Relaxed structures from a DFT study of these cases:
- the reaction Al* + F* + CH3COOH(g) → Al(CH3COO)* + HF(g) at a top Al atom (originally bonded to 3 F and 3 O) on fluorinated α-Al2O3(0001), with 10.2 F per nm²
- the reaction Al(CH3COO)* + 2 F* → Al vacancy + AlF2(CH3COO)(g) at a top Al atom (originally bonded to 3 F and 3 O) on fluorinated α-Al2O3(0001), with 10.2 F per nm²
- the reaction Al* + 3 F* → Al vacancy + AlF3(g) at a top Al atom (originally bonded to 3 F and 3 O) on fluorinated α-Al2O3(0001), with 10.2 F per nm²
- the reaction Al* + 3 F* + CH3COOH(g) → Al vacancy + AlF2(CH3COO)(g) + HF(g) at a top Al atom (originally bonded to 3 F and 3 O) on fluorinated α-Al2O3(0001), with 10.2 F per nm²
- a top Al atom (originally bonded to 3 F and 3 O) carrying 1 CH3COO (the surface has 1 F fewer) on fluorinated α-Al2O3(0001), with 10.2 F per nm²

They can include metastable forms and reference structures, such as a clean host or a free molecule. Learned potentials proposed many of the starting structures, and made any amorphous part.

A slab (Al56C2F27H3O72), relaxed in r2SCAN+rVV10 with the first 42 atoms held:
160
Lattice="12.5758 0 0 -6.2879 10.891 0 0 0 30" pbc="T T F"
F 8.126 1.446 6.001
F 3.639 3.002 6.001
F -0.848 4.56 6
F 7.23 6.113 6.001
F 2.74 7.672 6
F -1.755 9.225 6
F 6.331 10.783 6
Al 0.031 0.167 7.603
Al 8.114 1.724 7.604
Al 3.624 3.28 7.603
Al -0.867 4.836 7.604
Al 7.217 6.391 7.604
Al 2.726 7.947 7.604
Al -1.766 9.503 7.603
F 8.436 0.029 8.319
F 3.944 1.584 8.319
F -0.547 3.14 8.318
F 7.538 4.697 8.318
F 3.046 6.253 8.318
F -1.445 7.808 8.318
F 6.639 9.364 8.318
O 11.106 0.622 8.385
O 1.325 1.072 8.357
O 6.614 2.178 8.385
O 9.409 2.628 8.357
O 2.123 3.734 8.385
O 4.918 4.184 8.357
O -2.368 5.29 8.385
O 0.427 5.74 8.357
O 5.716 6.846 8.385
O -4.065 7.295 8.357
O 1.225 8.402 8.385
O 4.02 8.852 8.357
O -3.267 9.957 8.384
O -0.472 10.407 8.357
Al 5.508 1.033 9.221
Al 1.017 2.589 9.221
Al 9.102 4.145 9.221
Al 4.61 5.701 9.221
Al 0.118 7.257 9.221
Al -4.372 8.813 9.221
Al 3.712 10.369 9.221
Al 2.66 0.468 9.543
Al 10.749 2.026 9.541
Al 6.258 3.585 9.539
Al 1.765 5.141 9.543
Al -2.73 6.692 9.546
Al 5.356 8.248 9.546
Al 0.867 9.803 9.54
O 4.289 0.104 10.468
O 6.811 0.523 10.486
O 9.611 0.904 10.467
O -0.201 1.666 10.47
O 2.321 2.083 10.485
O 5.121 2.453 10.461
O 7.884 3.222 10.467
O 10.408 3.639 10.49
O 0.627 4.012 10.468
O 3.389 4.778 10.461
O 5.918 5.191 10.487
O 8.71 5.567 10.473
O -1.1 6.333 10.471
O 1.423 6.752 10.489
O 4.221 7.122 10.468
O 6.984 7.89 10.472
O -3.068 8.303 10.49
O -0.27 8.68 10.469
O 2.488 9.451 10.459
O 5.02 9.866 10.481
O -4.761 10.234 10.474
Al 0.013 0.005 11.299
Al 8.098 1.566 11.287
Al 3.612 3.126 11.274
Al -0.88 4.679 11.297
Al 7.195 6.235 11.312
Al 2.713 7.798 11.305
Al -1.782 9.337 11.293
Al 5.376 1.025 11.808
Al 0.883 2.588 11.817
Al 8.971 4.145 11.819
Al 4.475 5.705 11.83
Al -0.003 7.249 11.824
Al -4.52 8.803 11.834
Al 3.583 10.369 11.814
O 8.356 0.14 12.647
O 11.155 0.522 12.628
O 1.103 0.929 12.65
O 3.854 1.682 12.628
O 6.671 2.061 12.612
O 2.164 3.632 12.63
O 4.69 4.038 12.631
O -2.321 5.181 12.636
O 2.963 6.36 12.644
O 5.774 6.724 12.631
O 1.275 8.289 12.636
O 3.791 8.734 12.618
O -3.219 9.846 12.641
O 9.192 2.489 12.652
O -0.625 3.253 12.657
O 7.462 4.801 12.664
O 0.209 5.595 12.661
O 8.29 7.149 12.66
O -1.521 7.917 12.653
O 6.549 9.468 12.669
O -0.695 10.268 12.661
Al 2.723 0.563 13.565
Al 10.818 2.126 13.581
Al 6.321 3.673 13.556
Al 1.86 5.249 13.605
Al -2.667 6.794 13.575
Al 5.381 8.329 13.634
Al 0.945 9.89 13.57
Al 3.464 3.12 13.849
Al 12.459 0.003 13.889
Al 7.983 1.551 13.873
Al -1.007 4.678 13.889
Al 7.027 6.216 13.923
Al 2.618 7.78 13.911
Al -1.906 9.335 13.89
F 5.077 2.524 14.646
O 6.873 0.413 14.746
O 2.392 1.964 14.728
O 10.456 3.536 14.746
O 1.479 6.644 14.745
F 4.177 7.367 14.679
O -3.01 8.198 14.74
F 9.541 1.016 14.798
O -0.409 1.53 14.761
O 7.655 3.048 14.763
F 0.551 4.121 14.825
O 3.186 4.596 14.792
O 5.964 5.036 14.769
F 8.627 5.668 14.831
O -1.322 6.188 14.769
O 6.776 7.744 14.777
F -0.344 8.793 14.808
O 2.266 9.31 14.761
O 5.072 9.789 14.758
F -4.828 10.351 14.815
O -2.212 10.848 14.793
Al 5.368 0.914 15.434
Al 0.89 2.431 15.498
Al 8.94 3.977 15.492
Al -0.023 7.099 15.507
Al -4.514 8.651 15.511
Al 3.561 10.2 15.521
Al 4.538 5.108 15.83
O 4.777 3.635 16.894
F 4.37 6.283 16.969
O 5.433 1.525 17.079
F 0.935 2.66 17.116
F 8.816 4.15 17.119
F -0.07 7.381 17.115
F -4.479 8.913 17.124
F 3.482 10.529 17.12
C 5.351 2.731 17.536
H 7.019 3.314 18.629
C 5.987 3.009 18.843
H 5.49 3.839 19.339
H 6.019 2.116 19.461

A slab (Al56C2F27H3O72), relaxed in r2SCAN+rVV10 with the first 42 atoms held:
160
Lattice="12.5758 0 0 -6.2879 10.891 0 0 0 30" pbc="T T F"
F 8.126 1.446 6.001
F 3.639 3.002 6.001
F -0.848 4.56 6
F 7.23 6.113 6.001
F 2.74 7.672 6
F -1.755 9.225 6
F 6.331 10.783 6
Al 0.031 0.167 7.603
Al 8.114 1.724 7.604
Al 3.624 3.28 7.603
Al -0.867 4.836 7.604
Al 7.217 6.391 7.604
Al 2.726 7.947 7.604
Al -1.766 9.503 7.603
F 8.436 0.029 8.319
F 3.944 1.584 8.319
F -0.547 3.14 8.318
F 7.538 4.697 8.318
F 3.046 6.253 8.318
F -1.445 7.808 8.318
F 6.639 9.364 8.318
O 11.106 0.622 8.385
O 1.325 1.072 8.357
O 6.614 2.178 8.385
O 9.409 2.628 8.357
O 2.123 3.734 8.385
O 4.918 4.184 8.357
O -2.368 5.29 8.385
O 0.427 5.74 8.357
O 5.716 6.846 8.385
O -4.065 7.295 8.357
O 1.225 8.402 8.385
O 4.02 8.852 8.357
O -3.267 9.957 8.384
O -0.472 10.407 8.357
Al 5.508 1.033 9.221
Al 1.017 2.589 9.221
Al 9.102 4.145 9.221
Al 4.61 5.701 9.221
Al 0.118 7.257 9.221
Al -4.372 8.813 9.221
Al 3.712 10.369 9.221
Al 2.664 0.473 9.542
Al 10.744 2.024 9.546
Al 6.255 3.58 9.547
Al 1.766 5.136 9.54
Al -2.729 6.691 9.543
Al 5.359 8.25 9.541
Al 0.868 9.809 9.539
O 4.287 0.111 10.461
O 6.816 0.524 10.487
O 9.608 0.899 10.474
O -0.202 1.665 10.471
O 2.321 2.085 10.489
O 5.12 2.455 10.468
O 7.882 3.222 10.472
O 10.406 3.635 10.49
O 0.628 4.012 10.47
O 3.387 4.783 10.459
O 5.918 5.199 10.481
O 8.714 5.566 10.473
O -1.1 6.327 10.468
O 1.421 6.746 10.486
O 4.221 7.127 10.466
O 6.985 7.89 10.469
O -3.068 8.306 10.484
O -0.269 8.676 10.46
O 2.494 9.446 10.467
O 5.018 9.863 10.489
O -4.762 10.236 10.467
Al 0.018 0.012 11.297
Al 8.093 1.567 11.314
Al 3.611 3.13 11.305
Al -0.884 4.669 11.294
Al 7.2 6.229 11.297
Al 2.708 7.79 11.286
Al -1.778 9.349 11.274
Al 5.374 1.037 11.83
Al 0.896 2.581 11.825
Al 8.955 4.135 11.833
Al 4.481 5.701 11.813
Al -0.013 7.248 11.808
Al -4.507 8.812 11.816
Al 3.581 10.368 11.819
O 11.153 0.513 12.635
O 3.861 1.692 12.644
O 6.672 2.058 12.632
O 2.174 3.621 12.637
O 4.689 4.066 12.618
O -2.319 5.177 12.641
O 2.967 6.364 12.647
O 5.765 6.746 12.627
O 8.289 7.154 12.647
O -1.536 7.904 12.629
O 1.282 8.284 12.612
O -3.226 9.854 12.629
O -0.699 10.261 12.631
O 8.36 0.134 12.665
O 1.107 0.927 12.66
O 9.188 2.482 12.661
O -0.621 3.25 12.655
O 7.447 4.8 12.667
O 0.205 5.599 12.663
O 3.801 8.712 12.652
O 6.561 9.476 12.656
Al 2.758 0.58 13.605
Al 10.808 2.125 13.576
Al 6.28 3.662 13.634
Al 1.845 5.223 13.57
Al -2.667 6.785 13.565
Al 5.428 8.349 13.581
Al 0.931 9.897 13.556
Al -1.927 9.341 13.849
Al 12.467 0.009 13.888
Al 7.925 1.55 13.925
Al 3.516 3.112 13.912
Al -1.006 4.666 13.892
Al 7.069 6.228 13.885
Al 2.594 7.776 13.872
F -0.313 8.748 14.646
O 2.377 1.976 14.744
F 5.076 2.701 14.68
O 10.464 3.53 14.743
O 1.485 6.637 14.745
O -2.998 8.186 14.728
O 5.066 9.759 14.745
O 6.862 0.37 14.771
F 9.525 1 14.834
O -0.425 1.519 14.767
O 7.676 3.078 14.781
F 0.553 4.123 14.819
O 3.164 4.643 14.761
O 5.972 5.122 14.757
F 8.65 5.687 14.799
O -1.312 6.179 14.794
F 4.151 7.239 14.798
O 6.777 7.753 14.761
O 2.264 9.272 14.762
F -4.839 10.344 14.824
O -2.204 10.818 14.792
Al -0.021 7.138 15.433
Al 0.875 2.425 15.509
Al 8.96 3.993 15.508
Al 4.46 5.533 15.52
Al -4.499 8.653 15.499
Al 3.55 10.198 15.492
Al 5.433 0.438 15.83
O -0.606 9.859 16.895
F 5.249 1.612 16.969
F 0.826 2.681 17.121
F 8.991 4.296 17.114
F 4.382 5.859 17.12
O 0.046 7.747 17.078
F -4.455 8.888 17.116
F 3.426 10.367 17.12
C -0.034 8.953 17.537
H 1.628 9.542 18.633
C 0.599 9.229 18.846
H 0.095 10.052 19.345
H 0.636 8.333 19.46

A slab (Al56C2F27H3O72), relaxed in r2SCAN+rVV10 with the first 42 atoms held:
160
Lattice="12.5758 0 0 -6.2879 10.891 0 0 0 30" pbc="T T F"
F 8.126 1.446 6.001
F 3.639 3.002 6.001
F -0.848 4.56 6
F 7.23 6.113 6.001
F 2.74 7.672 6
F -1.755 9.225 6
F 6.331 10.783 6
Al 0.031 0.167 7.603
Al 8.114 1.724 7.604
Al 3.624 3.28 7.603
Al -0.867 4.836 7.604
Al 7.217 6.391 7.604
Al 2.726 7.947 7.604
Al -1.766 9.503 7.603
F 8.436 0.029 8.319
F 3.944 1.584 8.319
F -0.547 3.14 8.318
F 7.538 4.697 8.318
F 3.046 6.253 8.318
F -1.445 7.808 8.318
F 6.639 9.364 8.318
O 11.106 0.622 8.385
O 1.325 1.072 8.357
O 6.614 2.178 8.385
O 9.409 2.628 8.357
O 2.123 3.734 8.385
O 4.918 4.184 8.357
O -2.368 5.29 8.385
O 0.427 5.74 8.357
O 5.716 6.846 8.385
O -4.065 7.295 8.357
O 1.225 8.402 8.385
O 4.02 8.852 8.357
O -3.267 9.957 8.384
O -0.472 10.407 8.357
Al 5.508 1.033 9.221
Al 1.017 2.589 9.221
Al 9.102 4.145 9.221
Al 4.61 5.701 9.221
Al 0.118 7.257 9.221
Al -4.372 8.813 9.221
Al 3.712 10.369 9.221
Al 2.663 0.47 9.542
Al 10.747 2.026 9.543
Al 6.255 3.581 9.543
Al 1.765 5.137 9.542
Al -2.728 6.693 9.543
Al 5.358 8.249 9.543
Al 0.866 9.805 9.542
O 4.29 0.109 10.466
O 6.814 0.524 10.486
O 9.61 0.9 10.467
O -0.203 1.666 10.469
O 2.32 2.083 10.486
O 5.119 2.456 10.464
O 7.883 3.223 10.466
O 10.407 3.638 10.488
O 0.627 4.012 10.467
O 3.39 4.779 10.465
O 5.916 5.195 10.487
O 8.711 5.567 10.469
O -1.101 6.333 10.468
O 1.423 6.749 10.488
O 4.221 7.124 10.468
O 6.984 7.889 10.47
O -3.068 8.305 10.488
O -0.271 8.679 10.467
O 2.493 9.445 10.468
O 5.017 9.861 10.489
O -4.763 10.235 10.467
Al 0.015 0.011 11.295
Al 8.097 1.566 11.294
Al 3.609 3.123 11.296
Al -0.884 4.677 11.294
Al 7.2 6.231 11.299
Al 2.71 7.79 11.295
Al -1.782 9.346 11.295
Al 5.377 1.032 11.823
Al 0.888 2.588 11.82
Al 8.963 4.142 11.824
Al 4.478 5.697 11.819
Al -0.013 7.254 11.82
Al -4.506 8.808 11.82
Al 3.58 10.366 11.819
O 11.154 0.514 12.63
O 1.102 0.929 12.65
O 3.859 1.698 12.632
O 6.671 2.07 12.617
O 9.19 2.486 12.65
O 2.171 3.627 12.632
O 4.693 4.048 12.641
O -2.323 5.182 12.631
O 5.763 6.739 12.632
O 1.273 8.295 12.628
O -3.221 9.849 12.627
O 8.36 0.138 12.651
O -0.625 3.252 12.653
O 7.452 4.802 12.66
O 0.204 5.597 12.651
O 2.967 6.364 12.651
O 8.288 7.151 12.653
O -1.525 7.92 12.65
O 3.798 8.71 12.652
O 6.56 9.473 12.655
O -0.694 10.265 12.652
Al 2.735 0.579 13.569
Al 10.813 2.127 13.577
Al 6.302 3.665 13.601
Al 1.835 5.234 13.577
Al -2.66 6.796 13.576
Al 5.422 8.347 13.582
Al 0.933 9.909 13.58
Al 12.46 0.006 13.89
Al 7.964 1.567 13.885
Al 3.495 3.112 13.894
Al -1.014 4.676 13.888
Al 7.066 6.223 13.891
Al 2.577 7.784 13.887
Al -1.916 9.347 13.89
O 6.871 0.429 14.734
O 2.369 1.979 14.729
F 5.065 2.572 14.731
O 10.457 3.535 14.737
O 5.96 5.091 14.745
O 1.469 6.643 14.732
O -3.021 8.202 14.734
O 5.062 9.757 14.741
O -2.23 10.871 14.749
F 9.537 1.015 14.802
O -0.424 1.521 14.763
O 7.668 3.078 14.764
F 0.547 4.124 14.816
O 3.169 4.63 14.764
F 8.634 5.681 14.818
O -1.323 6.191 14.761
F 4.143 7.236 14.808
O 6.763 7.742 14.766
F -0.348 8.786 14.802
O 2.27 9.297 14.764
F -4.846 10.347 14.813
Al 0.872 2.431 15.505
Al 8.955 3.987 15.51
Al 4.458 5.538 15.519
Al -0.03 7.099 15.515
Al -4.521 8.656 15.509
Al 3.557 10.213 15.507
Al 5.383 0.744 15.617
F 0.874 2.656 17.122
F 8.936 4.215 17.126
F 4.434 5.814 17.126
F -0.03 7.287 17.134
F -4.521 8.926 17.119
O -0.74 10.474 17.127
F 3.512 10.493 17.116
O 5.262 1.721 17.17
C 5.413 0.623 17.841
C 5.444 0.616 19.315
H 6.397 1.048 19.633
H 4.654 1.259 19.701
H -0.928 10.494 19.694

A slab (Al56C2F27H3O72), relaxed in r2SCAN+rVV10 with the first 42 atoms held:
160
Lattice="12.5758 0 0 -6.2879 10.891 0 0 0 30" pbc="T T F"
F 8.126 1.446 6.001
F 3.639 3.002 6.001
F -0.848 4.56 6
F 7.23 6.113 6.001
F 2.74 7.672 6
F -1.755 9.225 6
F 6.331 10.783 6
Al 0.031 0.167 7.603
Al 8.114 1.724 7.604
Al 3.624 3.28 7.603
Al -0.867 4.836 7.604
Al 7.217 6.391 7.604
Al 2.726 7.947 7.604
Al -1.766 9.503 7.603
F 8.436 0.029 8.319
F 3.944 1.584 8.319
F -0.547 3.14 8.318
F 7.538 4.697 8.318
F 3.046 6.253 8.318
F -1.445 7.808 8.318
F 6.639 9.364 8.318
O 11.106 0.622 8.385
O 1.325 1.072 8.357
O 6.614 2.178 8.385
O 9.409 2.628 8.357
O 2.123 3.734 8.385
O 4.918 4.184 8.357
O -2.368 5.29 8.385
O 0.427 5.74 8.357
O 5.716 6.846 8.385
O -4.065 7.295 8.357
O 1.225 8.402 8.385
O 4.02 8.852 8.357
O -3.267 9.957 8.384
O -0.472 10.407 8.357
Al 5.508 1.033 9.221
Al 1.017 2.589 9.221
Al 9.102 4.145 9.221
Al 4.61 5.701 9.221
Al 0.118 7.257 9.221
Al -4.372 8.813 9.221
Al 3.712 10.369 9.221
Al 2.67 0.476 9.543
Al 10.752 2.031 9.534
Al 6.247 3.583 9.545
Al 1.767 5.133 9.549
Al -2.727 6.693 9.539
Al 5.358 8.246 9.54
Al 0.868 9.806 9.538
O 7.872 3.234 10.45
O 4.299 0.104 10.473
O 6.814 0.518 10.485
O 9.616 0.902 10.466
O -0.201 1.668 10.463
O 2.324 2.082 10.493
O 5.121 2.452 10.477
O 10.412 3.646 10.481
O 0.627 4.011 10.476
O 3.384 4.78 10.466
O 5.913 5.199 10.476
O 8.712 5.575 10.474
O -1.108 6.336 10.468
O 1.42 6.753 10.488
O 4.22 7.126 10.469
O 6.99 7.89 10.469
O -3.063 8.304 10.488
O -0.265 8.684 10.475
O 2.498 9.438 10.465
O 5.021 9.861 10.487
O -4.75 10.24 10.469
Al 0.03 0.014 11.286
Al 8.08 1.575 11.277
Al 3.608 3.126 11.334
Al -0.886 4.683 11.301
Al 7.181 6.23 11.304
Al 2.714 7.776 11.3
Al -1.778 9.346 11.285
Al 5.379 1.046 11.849
Al 0.905 2.602 11.834
Al 8.934 4.186 11.808
Al 4.464 5.692 11.829
Al -0.001 7.241 11.816
Al -4.485 8.797 11.817
Al 3.591 10.353 11.793
O 8.379 0.138 12.624
O 11.201 0.503 12.61
O 6.689 2.045 12.648
O 9.162 2.528 12.564
O 4.695 4.059 12.625
O 0.196 5.596 12.629
O 5.769 6.741 12.619
O 1.284 8.298 12.633
O 6.586 9.474 12.632
O -3.189 9.845 12.619
O 1.079 0.96 12.671
O 3.866 1.669 12.658
O -0.632 3.214 12.664
O 2.189 3.602 12.659
O 7.434 4.818 12.652
O -2.324 5.142 12.678
O 2.956 6.359 12.667
O 8.313 7.144 12.656
O -1.503 7.912 12.657
O 3.803 8.71 12.651
O -0.673 10.279 12.704
Al 10.708 2.093 13.377
Al 0.971 9.899 13.52
Al 2.699 0.548 13.553
Al 6.268 3.67 13.642
Al -2.648 6.782 13.597
Al 5.456 8.33 13.55
Al 1.806 5.192 13.656
Al 8.043 1.624 13.89
Al -0.95 4.64 13.918
Al 7.095 6.23 13.9
Al 2.602 7.775 13.896
Al -1.873 9.317 13.875
Al 6.221 10.86 13.899
Al 3.524 3.097 13.962
F 7.015 0.401 14.702
O 9.667 1.104 14.657
F 5.096 2.734 14.722
O 7.689 3.155 14.723
O 6.798 7.772 14.731
O -2.999 8.221 14.732
O 5.084 9.713 14.696
F -2.235 10.794 14.727
O 2.486 1.918 14.783
O 10.51 3.42 14.783
F 0.574 4.267 14.75
O 3.183 4.649 14.78
O 5.98 5.146 14.763
O -1.324 6.176 14.768
O 1.479 6.687 14.75
F 4.149 7.244 14.827
F -0.332 8.825 14.831
O 2.285 9.319 14.785
F 8.639 5.64 14.869
O -4.819 10.511 14.891
O -0.391 1.41 15.098
Al 3.596 10.335 15.293
Al 4.468 5.544 15.521
Al -0.035 7.106 15.487
Al -4.524 8.778 15.456
Al 8.965 3.949 15.622
Al 1.278 1.25 15.802
Al 10.706 1.952 16.08
F 9.054 2.438 16.675
F 10.386 0.238 16.806
O 9.809 4.733 17.054
F 4.449 5.782 17.143
F -0.059 7.312 17.117
F -4.516 8.839 17.101
F 1.244 1.345 17.433
O -1.229 3.103 17.35
C -1.79 4.202 17.688
H -0.85 5.877 18.54
C -1.267 4.923 18.871
H -0.51 4.335 19.38
H -2.099 5.159 19.536

A slab (Al56C2F27H3O72), relaxed in r2SCAN+rVV10 with the first 42 atoms held:
160
Lattice="12.5758 0 0 -6.2879 10.891 0 0 0 30" pbc="T T F"
F 8.126 1.446 6.001
F 3.639 3.002 6.001
F -0.848 4.56 6
F 7.23 6.113 6.001
F 2.74 7.672 6
F -1.755 9.225 6
F 6.331 10.783 6
Al 0.031 0.167 7.603
Al 8.114 1.724 7.604
Al 3.624 3.28 7.603
Al -0.867 4.836 7.604
Al 7.217 6.391 7.604
Al 2.726 7.947 7.604
Al -1.766 9.503 7.603
F 8.436 0.029 8.319
F 3.944 1.584 8.319
F -0.547 3.14 8.318
F 7.538 4.697 8.318
F 3.046 6.253 8.318
F -1.445 7.808 8.318
F 6.639 9.364 8.318
O 11.106 0.622 8.385
O 1.325 1.072 8.357
O 6.614 2.178 8.385
O 9.409 2.628 8.357
O 2.123 3.734 8.385
O 4.918 4.184 8.357
O -2.368 5.29 8.385
O 0.427 5.74 8.357
O 5.716 6.846 8.385
O -4.065 7.295 8.357
O 1.225 8.402 8.385
O 4.02 8.852 8.357
O -3.267 9.957 8.384
O -0.472 10.407 8.357
Al 5.508 1.033 9.221
Al 1.017 2.589 9.221
Al 9.102 4.145 9.221
Al 4.61 5.701 9.221
Al 0.118 7.257 9.221
Al -4.372 8.813 9.221
Al 3.712 10.369 9.221
Al 2.668 0.475 9.545
Al 10.749 2.026 9.538
Al 1.772 5.136 9.539
Al -2.73 6.695 9.537
Al 5.361 8.248 9.539
Al 0.867 9.809 9.538
Al 6.247 3.579 9.554
O 4.297 0.113 10.472
O 6.818 0.518 10.494
O 9.609 0.907 10.475
O -0.206 1.671 10.457
O 2.325 2.085 10.488
O 5.121 2.451 10.49
O 7.879 3.225 10.477
O 10.405 3.645 10.489
O 0.632 4.013 10.463
O 3.39 4.779 10.463
O 5.923 5.193 10.482
O 8.712 5.569 10.479
O -1.111 6.336 10.46
O 1.423 6.753 10.476
O 4.223 7.123 10.463
O 6.992 7.885 10.465
O -3.065 8.301 10.487
O -0.273 8.687 10.467
O 2.496 9.445 10.464
O 5.018 9.864 10.479
O -4.753 10.237 10.463
Al 0.027 0.016 11.288
Al 8.08 1.567 11.306
Al 3.601 3.124 11.339
Al -0.876 4.68 11.273
Al 7.19 6.233 11.302
Al 2.714 7.778 11.285
Al -1.789 9.356 11.288
Al 0.908 2.598 11.824
Al 8.951 4.167 11.818
Al 4.468 5.687 11.821
Al -0.005 7.255 11.796
Al -4.489 8.81 11.821
Al 3.596 10.35 11.795
Al 5.359 1.052 11.871
O 11.177 0.491 12.613
O 1.069 0.964 12.642
O 9.198 2.516 12.648
O -0.628 3.236 12.639
O 2.192 3.617 12.637
O 4.701 4.055 12.626
O 0.196 5.613 12.601
O 5.767 6.732 12.613
O -1.496 7.928 12.644
O 1.28 8.295 12.599
O 3.799 8.701 12.635
O 6.558 9.464 12.598
O -3.184 9.848 12.608
O 8.401 0.144 12.668
O 3.84 1.667 12.695
O 6.699 2.037 12.672
O 7.464 4.798 12.706
O -2.335 5.164 12.686
O 2.958 6.357 12.651
O 8.309 7.139 12.662
O -0.676 10.287 12.704
Al 10.797 2.064 13.431
Al 5.439 8.344 13.547
Al 0.954 9.882 13.514
Al 2.631 0.542 13.644
Al 1.824 5.205 13.626
Al -2.63 6.827 13.569
Al 6.254 3.649 13.651
Al 8.067 1.577 13.933
Al -0.918 4.697 13.857
Al 7.064 6.246 13.893
Al 2.591 7.772 13.87
Al -1.891 9.348 13.878
Al 6.247 10.838 13.903
Al 3.508 3.096 13.96
F 6.993 0.382 14.711
F 5.077 2.734 14.736
F 0.598 4.277 14.684
O 1.467 6.686 14.725
O 6.777 7.778 14.719
O -3.003 8.225 14.724
O 2.244 9.303 14.726
O 5.051 9.74 14.687
F -2.243 10.823 14.739
O 2.4 1.994 14.81
O 7.658 3.081 14.797
O -2.02 3.499 14.765
O 3.188 4.662 14.769
O 5.988 5.134 14.771
O -1.327 6.189 14.764
F 4.14 7.247 14.812
F -0.344 8.829 14.817
O -4.808 10.462 14.775
O 9.636 1.159 14.939
O -0.449 1.457 14.886
F 8.632 5.655 15.007
Al 3.536 10.283 15.33
Al 8.956 3.987 15.404
Al -4.542 8.817 15.435
Al 4.47 5.558 15.515
Al -0.031 7.117 15.495
Al 1.069 1.764 15.887
Al 10.914 2.214 16.112
F -0.12 2.961 16.701
F 9.533 3.32 16.908
F 4.449 5.806 17.136
F -0.049 7.324 17.119
F -4.589 8.721 17.083
O 3.649 10.08 17.101
F 1.333 0.922 17.279
O 10.888 1.139 17.552
C 4.303 10.843 17.878
H 5.832 10.056 19.026
C 4.778 10.323 19.177
H 4.226 9.435 19.468
H 11.034 0.209 19.936

A slab (Al56C2F27H3O72), relaxed in r2SCAN+rVV10 with the first 42 atoms held:
160
Lattice="12.5758 0 0 -6.2879 10.891 0 0 0 30" pbc="T T F"
F 8.126 1.446 6.001
F 3.639 3.002 6.001
F -0.848 4.56 6
F 7.23 6.113 6.001
F 2.74 7.672 6
F -1.755 9.225 6
F 6.331 10.783 6
Al 0.031 0.167 7.603
Al 8.114 1.724 7.604
Al 3.624 3.28 7.603
Al -0.867 4.836 7.604
Al 7.217 6.391 7.604
Al 2.726 7.947 7.604
Al -1.766 9.503 7.603
F 8.436 0.029 8.319
F 3.944 1.584 8.319
F -0.547 3.14 8.318
F 7.538 4.697 8.318
F 3.046 6.253 8.318
F -1.445 7.808 8.318
F 6.639 9.364 8.318
O 11.106 0.622 8.385
O 1.325 1.072 8.357
O 6.614 2.178 8.385
O 9.409 2.628 8.357
O 2.123 3.734 8.385
O 4.918 4.184 8.357
O -2.368 5.29 8.385
O 0.427 5.74 8.357
O 5.716 6.846 8.385
O -4.065 7.295 8.357
O 1.225 8.402 8.385
O 4.02 8.852 8.357
O -3.267 9.957 8.384
O -0.472 10.407 8.357
Al 5.508 1.033 9.221
Al 1.017 2.589 9.221
Al 9.102 4.145 9.221
Al 4.61 5.701 9.221
Al 0.118 7.257 9.221
Al -4.372 8.813 9.221
Al 3.712 10.369 9.221
Al 2.668 0.475 9.545
Al 10.749 2.026 9.538
Al 1.772 5.136 9.539
Al -2.73 6.695 9.537
Al 5.361 8.248 9.539
Al 0.867 9.809 9.538
Al 6.247 3.579 9.554
O 4.297 0.113 10.472
O 6.818 0.518 10.495
O 9.609 0.907 10.475
O -0.206 1.671 10.456
O 2.325 2.085 10.489
O 5.121 2.451 10.49
O 7.879 3.225 10.478
O 10.405 3.645 10.489
O 0.632 4.013 10.463
O 3.39 4.779 10.463
O 5.923 5.193 10.482
O 8.712 5.569 10.479
O -1.111 6.336 10.461
O 1.423 6.753 10.476
O 4.223 7.123 10.463
O 6.992 7.885 10.465
O -3.065 8.301 10.487
O -0.273 8.687 10.468
O 2.496 9.445 10.464
O 5.017 9.864 10.479
O -4.753 10.238 10.463
Al 0.027 0.016 11.287
Al 8.081 1.567 11.307
Al 3.601 3.124 11.339
Al -0.875 4.68 11.272
Al 7.189 6.233 11.301
Al 2.714 7.778 11.285
Al -1.789 9.357 11.288
Al 0.909 2.599 11.824
Al 8.951 4.167 11.818
Al 4.467 5.687 11.821
Al -0.005 7.256 11.797
Al -4.488 8.81 11.821
Al 3.596 10.35 11.795
Al 5.36 1.052 11.871
O 11.177 0.492 12.612
O 1.069 0.964 12.641
O 9.198 2.516 12.648
O -0.628 3.237 12.639
O 2.192 3.617 12.638
O 4.701 4.055 12.626
O 0.195 5.613 12.601
O 5.767 6.732 12.613
O -1.498 7.928 12.645
O 1.279 8.295 12.6
O 3.799 8.701 12.635
O 6.559 9.464 12.598
O -3.184 9.849 12.609
O 8.401 0.144 12.668
O 3.84 1.667 12.695
O 6.7 2.037 12.672
O 7.464 4.798 12.706
O -2.335 5.163 12.686
O 2.958 6.358 12.652
O 8.308 7.139 12.662
O -0.676 10.287 12.704
Al 10.798 2.064 13.431
Al 5.439 8.344 13.547
Al 0.954 9.883 13.513
Al 2.631 0.543 13.643
Al 1.823 5.205 13.628
Al -2.631 6.826 13.57
Al 6.255 3.649 13.65
Al 8.067 1.576 13.934
Al -0.919 4.697 13.857
Al 7.064 6.247 13.892
Al 2.59 7.772 13.871
Al -1.891 9.347 13.879
Al 6.246 10.838 13.901
Al 3.509 3.097 13.96
F 6.992 0.382 14.711
F 5.077 2.734 14.736
F 0.598 4.278 14.683
O 1.466 6.686 14.726
O 6.776 7.778 14.719
O -3.005 8.225 14.726
O 2.243 9.303 14.728
O 5.051 9.741 14.684
F -2.244 10.823 14.74
O 2.401 1.994 14.809
O 7.658 3.08 14.797
O -2.019 3.499 14.766
O 3.188 4.663 14.77
O 5.989 5.134 14.769
O -1.329 6.188 14.764
F 4.14 7.247 14.812
F -0.346 8.829 14.819
O -4.809 10.464 14.776
O 9.636 1.157 14.94
O -0.449 1.457 14.884
F 8.632 5.654 15.01
Al 3.536 10.281 15.332
Al 8.957 3.985 15.404
Al -4.543 8.818 15.435
Al 4.472 5.558 15.514
Al -0.034 7.118 15.495
Al 1.07 1.76 15.884
Al 10.916 2.215 16.112
F -0.115 2.961 16.697
F 9.535 3.315 16.908
F 4.472 5.805 17.135
F -0.065 7.327 17.118
F -4.59 8.725 17.083
O 3.683 10.068 17.098
F 1.33 0.915 17.277
O 10.908 1.133 17.547
C 4.382 10.817 17.851
H 6.008 9.985 18.802
C 4.982 10.261 19.079
H 4.456 9.369 19.405
H 11.335 0.127 19.856
